First-principles data

## OH/H-terminated Si(100)-(2×1) (one of each per dimer, all OH on the same side of the row) after replacement of 3.4 OH per nm² by F, recoil ejection of SiF from the surface, SiF with 3 Si-Si bonds to the surface given 8.666 eV of translational energy straight out along the normal, its Si starting 1.51 Å under the highest atom, single run in a 1.18 nm² cell at 0 K
r2SCAN molecular dynamics results
kinetic energy of the SiF along the normal (at 8.8 fs): 7.68 eV
kinetic energy of the SiF along the normal (at 19.3 fs): 5.38 eV
kinetic energy of the SiF along the normal (at 29.8 fs): 3.65 eV
kinetic energy of the SiF along the normal (at 44.8 fs): 2.62 eV
kinetic energy of the SiF along the normal (at 61.3 fs): 2.07 eV
kinetic energy of the SiF along the normal (at 79.3 fs): 1.52 eV